Calculated properties

HSE06-D3(BJ)//r2SCAN+rVV10 predicts that the etch step (*Si)(*SiH)2SiH + MeOH(g) → (*Si)(*SiH)2Si(OCH3) + H2(g) (MeOH replacing H) on Si(110), with one H on each top Si atom (1.25 nm² cell) (remark: its k-points omit Γ, so the gap may be too wide) has a vacuum-referenced energy of the slab's lowest unoccupied state after reaction and desorption of any volatile product of -2.78 eV. r2SCAN+rVV10 gives the etch step (*Ge)2(*GeH)GeH + HF(g) + H2O(g) → (*Ge)2GeHF + *GeH2 + H2O(g) (HF breaking the Ge-Ge dimer bond, with H2O as the proton's relay) on (2×1)-reconstructed Ge(100) surface with each dimer atom capped by a single H (in-plane cell area of 1.28 nm²) (remark: its k-points omit Γ, so the gap may be too wide) a vacuum-referenced energy of the slab's lowest unoccupied state after reaction and desorption of any volatile product of -3.67 eV. HSE06-D3(BJ)//r2SCAN+rVV10 gives the etch step (*O)3SiCl + HF(g) + H2O(g) → (*O)3SiF + HCl(g) + H2O(g) (HF replacing Cl, with H2O as the proton's relay) on Cl-terminated α-cristobalite SiO₂(101) (4.9 Cl nm⁻²) (in-plane cell area of 1.63 nm²) a vacuum-referenced energy of the slab's lowest unoccupied state after reaction and desorption of any volatile product of -1.57 eV. HSE06-D3(BJ)//r2SCAN+rVV10 gives the reaction SiH3CH3(g) + H* → SiH2CH3* + H2(g) (exchange with a surface group; the two bonds swap partners) at a surface Ge atom next to Ge on H-terminated Si(001)-(2×1) (simulation cell of area 2.36 nm²) (remark: its k-points omit Γ, so the gap may be too wide) an E_LUMO − E_vac of the slab after reaction, with any gaseous byproduct removed of -3.08 eV. HSE06-D3(BJ)//r2SCAN+rVV10 gives the reaction N-SiH2I* + NH2 → N-SiHI* + NH3 (hydrogen abstraction by a radical; following N-H* + SiH2I2 → N-SiH2I* + HI; the grafted Si is bonded to one NH of the surface) on β-Si3N4(0001) with 6.0 NH2 and 6.0 NH per nm² (1.50 nm² cell) an E_LUMO − E_vac of the slab after reaction, with any gaseous byproduct removed of -2.91 eV. HSE06-D3(BJ)//r2SCAN+rVV10 predicts that the etch step (*C)3SiH + HF(g) → (*C)3SiF + H2(g) (HF replacing H) on H/4H-SiC(0001) at a coverage of one H on every surface Si site (in-plane cell area of 0.98 nm²) (remark: on the hexagonally stacked one of this polytype's two terraces) has a vacuum-referenced energy of the slab's lowest unoccupied state after reaction and desorption of any volatile product of -3.29 eV. HSE06-D3(BJ)//r2SCAN+rVV10 gives the reaction O-H* + InMe3 → O-InMe2* + CH4 (first ligand exchange) on hydroxylated monoclinic ZrO2(-111), with 4.5 bridging OH per nm² (1.33 nm² cell) an E_LUMO − E_vac of the slab after reaction, with any gaseous byproduct removed of -1.62 eV. HSE06-D3(BJ)//r2SCAN+rVV10 gives the reaction O-H* + InCl3 → O-InCl2* + HCl (first ligand exchange) on amorphous InGaZnO₄ with a surface OH density of 6.9 nm⁻² (simulation cell of area 1.16 nm²) (remark: one patch of a glass that a learned potential made) an E_LUMO − E_vac of the slab after reaction, with any gaseous byproduct removed of -4.37 eV. HSE06-D3(BJ)//r2SCAN+rVV10 predicts that the reaction N-AlMe(OiPr)* + N → N-Al(OiPr)(CH2)* + NH (hydrogen abstraction by a radical; following N-H* + AlMe2(OiPr) → N-AlMe(OiPr)* + CH4; the grafted Al is bonded to one N and one NH2 of the surface) on NH₂/H-terminated AlN(10-10) (one NH₂ per surface Al, one H per surface N) (simulation cell of area 0.93 nm²) has an E_LUMO − E_vac of the slab after reaction, with any gaseous byproduct removed of -2.20 eV.